DFT results

PBE0@PBE run on NaGeI3 (P21/m, monoclinic), two-dimensional crystal, 2-layer slab finished: ionization energy = 6.84 eV
DFT-PBEsol run on InSb, (110) film, about 9 Å thick, with As for the outermost Sb finished: ionization energy = 4.78 eV
PBE+D3 run on Al2SeS, neutral S vacancy in a sheet, 36-atom cell finished: ionization energy = 5.58 eV
DFT-PBE run on carbon (Fd-3m, cubic), (111) surface, film thickness: 12.4 Å, termination: H finished: ionization energy = 3.53 eV
DFT-PBE run on titanium(IV) oxide-II (Pbcn, orthorhombic), (100) surface, 6.9-Å-thick slab finished: ionization energy = 7.80 eV; vs measured: TiO2 (phase not stated): ionisation energy 7.3 eV
DFT-r2SCAN run on ZnS (P42/mnm), (001) surface, 3.8 Å film finished: ionization energy = 6.72 eV; vs measured: ZnS (phase not stated): ionisation energy 7.5 eV
DFT-HSE06 run on Ga3TeSeS, two-dimensional crystal (remark: doubtful: the run may have ended in a false, metastable or unconverged electronic or spin state) finished: ionization energy = 6.18 eV
revPBE run on ordered AgCl0.5Br0.5 (R-3m, rhombohedral), (11-20) surface, 8.1-Å-thick slab finished: ionization energy = 5.66 eV
r²SCAN+D3(BJ) run on tetragonal cuprous iodide, two-dimensional crystal, 2-layer slab finished: ionization energy = 4.84 eV; vs measured: CuI (F-43m): ionisation energy 6 eV (photoemission threshold)
DFT-PBEsol run on tetragonal zirconium oxide, (100) surface, 10.8-Å-thick slab finished: ionization energy = 5.82 eV
DFT (LDA) run on TlNaF2 (R-3m), (11-20) surface, 3.5 Å film finished: ionization energy = 6.08 eV
PBE+D3(BJ) run on BaLa2Cl8 (C2/m), (100) surface, 4.2 Å film finished: ionization energy = 7.05 eV
r²SCAN+D3(BJ) run on rutile-type silicon(IV) oxide, (100) surface, 6.4-Å-thick slab finished: ionization energy = 9.16 eV; vs measured: SiO2 (amorphous): ionisation energy 9.4 eV
DFT-PBEsol run on GeSc2Se2Te2 (Imm2, orthorhombic), (100) surface, 11.2-Å-thick slab finished: ionization energy = 4.61 eV
HSE06@PBE run on 3R-gallium monoselenide, two-dimensional crystal, 3-layer slab finished: ionization energy = 5.67 eV; vs measured: GaSe (phase not stated): ionisation energy 5.4 eV
HSE06@PBE run on HgCd2STe2 (Imm2, orthorhombic), (010) surface, 4.5-Å-thick slab finished: ionization energy = 5.76 eV